Computed values

Compound & Symmetry & Case & Method & Remark & Electron affinity (EA) [eV] & lab value \\
\hline
GeSi4 & C2/m & (100) surface, 11.3 Å film, hydrogen-capped & LDA & - & 3.9 & - \\
BAs & - & neutral As vacancy in a sheet, 32-atom cell & r²SCAN & - & 4.7 & - \\
Mg2SnS3 & No. 164 & (10-10) surface, 9.8 Å film & r²SCAN & - & 3.0 & - \\
LiBiSeTe & No. 31 & (100) surface, 6.7 Å film & HSE06@PBE & - & 4.1 & - \\
Si5C3Ge2 & No. 5 & (100) surface, 15.3 Å film & r²SCAN & - & 4.3 & - \\
BaMgC2O6 & R-3m & (11-20) surface, 10.2 Å film & r²SCAN & - & 2.4 & - \\
ordered InSe0.5S0.5 & - & neutral S on the Se site in a sheet, 36-atom cell & GGA-PBEsol & doubtful & 4.6 & - \\
monoclinic lithium metaborate & - & (010) surface, 10.9 Å film & LAK & - & 0.9 & - \\
In3Se2S & No. 8 & 2D sheet, 1 layer & HSE06@PBE & - & 4.1 & - \\
germanium(IV) oxide (GeO2) & No. 205 & (001) surface, 9.5 Å film & PBEsol+D3 & - & 5.6 & - \\
Cd5MgS5Se & No. 157 & (10-10) surface, 6.2 Å film & r²SCAN & - & 3.7 & - \\
sodium lanthanum disulfide (NaLaS2) & No. 141 & (110) surface, 4.1 Å film & GGA-PBE & - & 1.7 & - \\
Ge5Si & No. 156 & (11-20) surface, 6.0 Å film, hydrogen-capped & HSE06 & - & 3.1 & - \\
Ge2Sb2Te5 & Cm & (010) surface, 12.2 Å film & LDA & - & 4.4 & - \\
AlIn2Ga3As6 & No. 157 & (10-10) surface, 6.1 Å film & GGA-PBEsol & - & 4.4 & - \\
HInO2 & Pmn21 & (100) surface, 16.7 Å film & HSE06@PBE & - & 4.7 & - \\
zinc-blende indium monoantimonide & No. 216 & (110) surface, 11.5 Å film & GGA-PBEsol & - & 4.0 & electron affinity = 4.59 eV (single crystal, (110) face, photoelectric threshold minus gap) \\
BiSbSe3 & No. 160 & 2D sheet, 1 layer & PBE+D3(BJ) & doubtful & 4.9 & - \\
BaCdPF & No. 129 & (100) surface, 10.9 Å film & GGA-PBEsol & - & 2.7 & - \\
KYS2 & R-3m & (11-20) surface, 8.1 Å film & HSE06 & - & 1.8 & - \\
ordered GaTe0.5Se0.5 & No. 8 & 2D sheet, 2 layers & LDA & doubtful & 4.0 & - \\
yttrium orthotantalate (YTaO4) & No. 119 & (100) surface, 6.0 Å film & HSE06 & - & 3.6 & - \\
gallium monoselenide (GaSe) & No. 187 & 2D sheet, 4 layers & PBEsol+D3(BJ) & - & 4.0 & GaSe (phase not stated): electron affinity = 3.35 eV \\
Janus PtSSe & P3m1 & sheet, 1 layer & LDA & doubtful & 5.1 & - \\